Computed values

scalar-relativistic r2SCAN run on an isolated pair of neutral Be and As atoms, lowest electronic state found, relative to the separate atoms (remark: not checked against measurements) finished: interaction potential at an internuclear distance of 0.35 Å = 773.4 eV, interaction potential at an internuclear distance of 0.4 Å = 565.6 eV, interaction potential at an internuclear distance of 0.45 Å = 417.8 eV, interaction potential at an internuclear distance of 0.5 Å = 309.4 eV, interaction potential at an internuclear distance of 0.6 Å = 174.0 eV, interaction potential at an internuclear distance of 0.7 Å = 103.2 eV
scalar-relativistic CCSD(T) run on an isolated pair of neutral Y and Bi atoms, lowest electronic state found, relative to the separate atoms (remark: not checked against measurements) finished: interaction potential at an internuclear distance of 0.5 Å = 3783.1 eV, interaction potential at an internuclear distance of 0.6 Å = 2094.3 eV, interaction potential at an internuclear distance of 0.7 Å = 1238.8 eV, interaction potential at an internuclear distance of 0.8 Å = 751.3 eV, interaction potential at an internuclear distance of 0.9 Å = 466.9 eV, interaction potential at an internuclear distance of 1 Å = 300.1 eV